DFT results

rhombohedral BiSrBa2O6 [R-3]; r²SCAN; Sr quadrupolar coupling constant CQ (absolute value) 27.6 MHz; position of the highest-frequency peak in the strontium NQR spectrum 4.59 MHz; electric field gradient Vzz at Bi 0.28 ×10²¹ V/m²; Bi quadrupolar asymmetry parameter ηQ 0.00; Bi quadrupolar coupling constant CQ (absolute value) 2.84 MHz; position of the highest-frequency peak in the bismuth NQR spectrum 0.473 MHz
orthorhombic Ag4SrSi2 [Cmmm]; r²SCAN; electronic density of states at the Fermi level N(EF) 0.34 per eV per atom
monoclinic Au2PtPdBa8 [P2/m]; r²SCAN; electric field gradient Vzz at Pd -2.65 ×10²¹ V/m²; Pd quadrupolar asymmetry parameter ηQ 0.58; Pd quadrupolar coupling constant CQ (absolute value) 42.3 MHz; position of the highest-frequency peak in the palladium NQR spectrum 12.0 MHz
RbZnScCl6 [P-31c]; r2SCAN+rVV10; nearest-neighbour bond length d(Zn–Cl) 2.46 angstrom; nearest-neighbour bond length d(Sc–Cl) 2.49 angstrom; nearest-neighbour bond length d(Rb–Cl) 3.23 angstrom
monoclinic CuPdCa2 [P2_1/m]; r²SCAN; CIE L* 81; color coordinate a* 2; CIELAB b* 11; CIELAB chroma C* 11
monoclinic Ta2Zn2CuO8 [C2/c]; r²SCAN; effective mass of holes in the b direction 8.8 m₀; hole effective mass along the c axis 9.0 m₀; mh* normal to the bc plane 31 m₀
orthorhombic Zn5Pd [Cmmm]; r²SCAN; Im ε_inter at ħω = 3 eV 9.8; Im ε_inter at ħω = 5 eV 5.8
rhombohedral GaIr2MgSc4 [R-3m]; r²SCAN; C_abs/V of a small sphere in water (400–700 nm) 15 μm²/μm³; C_abs/V of a small sphere in water (700–1350 nm) 6.9 μm²/μm³
CsCrN2 [Fd-3m]; r²SCAN; enthalpy of formation -0.57 eV atom⁻¹
monoclinic NaH3As2O7 [C2/m]; r²SCAN; volume 11.1 Å3/atom
Na4SnO3 [Cc]; r²SCAN; electron effective mass along an axis tilted 3 degrees from [10−1] 0.75 m₀; electron effective mass along an axis tilted 4 degrees from [101] 1.2 m₀
hexagonal Os3W [P6_3/mmc]; r²SCAN; nearest-neighbour Os–Os distance 2.71 angstrom; nearest-neighbour bond length d(W–Os) 2.71 angstrom
trigonal Y4CNS2 [P-3m1]; r²SCAN; T_lum (film thickness 10 nm) 53 %; width of the photon-energy range with hyperbolic dispersion 0.22 eV; interband ε2 averaged over 800–2500 nm 3.3
monoclinic Bi4Sn2In5 [P2/m]; r2SCAN+rVV10; average atomic basin volume of indium from Bader analysis 26.9 Å3; average atomic basin volume of tin from Bader analysis 31.5 Å3; average atomic basin volume of bismuth from Bader analysis 33.0 Å3
YAu2GaAl [P4/nmm]; r²SCAN; electronic density of states at the Fermi level N(EF) 0.39 per eV per atom
monoclinic Bi3Te2Se2 [C2/m]; r2SCAN+rVV10; nearest-neighbour bond length d(Bi–Se) 2.93 angstrom; nearest-neighbour bond length d(Bi–Te) 3.03 angstrom
orthorhombic ZnAgCsSe2 [Cmme]; r2SCAN+rVV10; enthalpy of formation -0.87 eV atom⁻¹
C4H12FeN10S4 [P-1]; r2SCAN+rVV10; density of states effective mass for electrons 5.7 m₀; NC (300 K) 3.4e+20 cm^-3; energy separation between the two lowest conduction bands 0.47 eV; valence-band hole effective mass 7.6 m₀; effective hole mass for density of states calculations 6.6 m₀; effective density of states for holes at T = 300 K 4.3e+20 cm^-3
monoclinic AuPdMn [Cm]; r²SCAN; C44 80.6 GPa; C55 45.8 GPa; C66 79.2 GPa; C15 -0.1 GPa; C25 1.3 GPa; C35 1.6 GPa
tetragonal FeMnCaAs2 [I-4m2]; r²SCAN; Fermi-level DOS projected onto Ca 3d orbitals (per eV per Ca atom) 0.041; Fermi-level DOS projected onto Mn 3d orbitals (per eV per Mn atom) 0.17; Fermi-level DOS projected onto Fe 3d orbitals (per eV per Fe atom) 0.23; Fermi-level DOS projected onto As 4s orbitals (per eV per As atom) 0.004; Fermi-level DOS projected onto As 4p orbitals (per eV per As atom) 0.093
LiMn3Ti2O10 [P1]; r2SCAN+U; formation energy relative to the convex hull 78 meV atom⁻¹; ρ 3.98 g/cm^3
rhombohedral VCrSc2O6 [R3]; r2SCAN+U shifted to the HSE06 gap; zero-frequency electronic refractive index 2.13; ion-clamped dielectric constant 4.52; refractive index at a wavelength of 589 nm 2.18; birefringence Δn at long wavelengths 0.037; birefringence at 589 nm 0.038; constringence 26
rhombohedral MnHgCl4 [R-3m]; r2SCAN+U+rVV10; magnetic moment per atom 0.83 μ_B/atom
orthorhombic CuRbO2 [Cmcm]; r²SCAN; 4p orbital population per Rb atom (occupied states) 6.0; band center ε_4p − E_VBM of occupied Rb states -9.78 eV; 3d orbital population per Cu atom (occupied states) 9.0; band center ε_3d − E_VBM of occupied Cu states -3.10 eV; 2p orbital population per O atom (occupied states) 5.1; band center ε_2p − E_VBM of occupied O states -2.51 eV
Ra2UO4 [Pbam]; r2SCAN+U shifted to the HSE06 gap; calculated offset of the absorption onset above the band gap 0.15 eV; photon energy hν at the 10 per micron onset of direct absorption 3.01 eV; linear absorption coefficient (direct transitions, 589 nm) 1.9 per μm; ideal PCE at 0.5 μm absorber thickness (direct transitions only) 23.7 %
Lu4B3C4 [P-1]; r²SCAN; plasma energy ħω_p 3.49 eV; rms Fermi velocity ⟨v_F²⟩^(1/2) 6.04 ×10⁵ m/s; ρ·λ 25.4 ×10⁻¹⁶ Ω m²; ωp,min 2.23 eV; largest principal value of ωp 4.17 eV; ρλ product along the best axis 18.6 ×10⁻¹⁶ Ω m²
tetragonal Cu4Sc3Y [P4/mmm]; r²SCAN; electric field gradient Vzz at Y -0.88 ×10²¹ V/m²; Y quadrupolar asymmetry parameter ηQ 0.00; electric field gradient Vzz at Cu 1.19 ×10²¹ V/m²; Cu quadrupolar asymmetry parameter ηQ 0.15; Cu quadrupolar coupling constant CQ (absolute value) 6.34 MHz; position of the highest-frequency peak in the copper NQR spectrum 3.18 MHz
monoclinic HfNp2K3S6 [C2/m]; r2SCAN+rVV10; 3p orbital population per K atom (occupied states) 6.0; occupied K 3p band centre relative to EF -15.50 eV; 6d orbital population per Np atom (occupied states) 2.1; 5f orbital population per Np atom (occupied states) 4.1; occupied Np 5f band centre relative to EF -1.55 eV; 5d orbital population per Hf atom (occupied states) 2.7
orthorhombic KN5 [Pnma]; r2SCAN shifted to the HSE06 gap; photon energy hν at the 1 per micron onset of direct absorption 7.53 eV; calculated offset of the absorption onset above the band gap 0.03 eV; photon energy hν at the 10 per micron onset of direct absorption 7.73 eV; linear absorption coefficient (direct transitions, 589 nm) 0.00 per μm; ideal PCE at 0.5 μm absorber thickness (direct transitions only) 0.0 %
monoclinic SnMgP [C2/m]; r2SCAN+rVV10; electric field gradient Vzz at P 7.62 ×10²¹ V/m²; P quadrupolar asymmetry parameter ηQ 0.01
monoclinic GaZn4Ba2 [P2_1/m]; r²SCAN; ħω_p (intraband, unscreened) 2.78 eV; lowest bare plasma energy over all polarisations 2.18 eV; lowest plasmon energy 9.90 eV; plasmonic FOM (−Re ε/Im ε) at 633 nm 0.21; percentage of solar radiation absorbed by an opaque slab 42 %; T_lum (film thickness 10 nm) 28 %
orthorhombic SnZn5Ir6 [Immm]; r²SCAN; average atomic basin volume of iridium from Bader analysis 18.0 Å3; average atomic basin volume of zinc from Bader analysis 9.7 Å3; average atomic basin volume of tin from Bader analysis 12.7 Å3